Simulation summary

Q: What does DFT (PBEsol) give for the (001) surface of BaY3Ru (space group Pmma) (13.3 Å film)?
A: The mean density of states in a window of roughly ±0.2 eV centred on EF is 1.107 states/eV per atom.

Task: estimate the DFT (PBEsol) result for the (010) surface of Cu2BaSi (space group Pmmn, #59) (d_slab = 13.1 Å).
Answer: surface formation energy 1.00 J/m^2

Task: estimate the HISS result for the (001) surface of BiAsS3 (space group Pnma, #62) (d_slab = 6.5 Å).
Answer: calculated bandgap 1.98 eV

Q: What does r2SCAN meta-GGA give for a neutral Co vacancy (10-fold site) in Y2Co17 (space group R-3m) (38-atom cell, Co-rich)?
A: The defect formation enthalpy ΔHf is 1.51 eV.

Q: What does r2SCAN meta-GGA give for Nb3Ni5Sb5 (space group C2)?
A: The smallest interatomic separation is 2.426 Å.

Q: What does mBEEF give for neutral H_i in ordered Ge0.375Si0.625 (space group P-4m2, #115) (periodic cell with 32 atoms) (remark: doubtful: the moment doesn't fit the electron count, so bands are partly filled on this k-mesh)?
A: The cell spin magnetic moment is 0.629 Bohr magnetons and the maximum atom-resolved spin moment is 0.105 Bohr magnetons.

Q: What does DFT (PBEsol) give for Mn_Fe in Ni8PtCoFe2 (space group P2/m, #10) (substituted fraction x = 1/4)?
A: The unit cell dimension a is 5.015 Å, the lattice parameter b is 3.506 Å, the cell length c is 7.899 Å, the average distance from the impurity site to the 12 nearest atoms is 2.492 Å and the per-atom volume change ΔV/V0 is 0.359 %.

Q: What does r2SCAN meta-GGA give for Zn3Pt4Ta (space group P4/mmm, #123)?
A: The unit cell dimension a is 2.848 Å and the cell length c is 14.46 Å.

Q: What does r2SCAN+rVV10 give for the (11-20) surface of NiRh3Ru4 (space group P-6m2, #187) (d_slab = 6.7 Å) (remark: doubtful: it includes the strain energy of another functional's geometry)?
A: The surface formation energy is 3.37 J/m^2.

Q: What does DFT (PBEsol) give for the (11-20) surface of InTi2N (space group R3m, #160) (d_slab = 9.1 Å)?
A: The calculated bandgap is 0.00 eV.
In experiments on bulk InTi2N (Cr2AlC type, P63/mmc), the band gap is 0 eV (a metal, no gap).

Q: What does r2SCAN meta-GGA give for ordered Ge0.5Si0.5O2 (space group P2_1/c, #14)?
A: The unit cell dimension a is 5.105 Å, the lattice parameter b is 4.308 Å and the cell length c is 5.105 Å.

Task: estimate the r2SCAN meta-GGA result for the (100) surface of Ga3Pd (space group Cmcm, #63) (d_slab = 5.1 Å).
Answer: surface formation energy 0.89 J/m^2